formula	space group	method	directionally averaged hole effective mass (harmonic mean) [mₑ]	largest atomic spin magnetic moment [μB]
CuS2C2O6F6	P-1	r²SCAN+D3(BJ)	3.748	0.756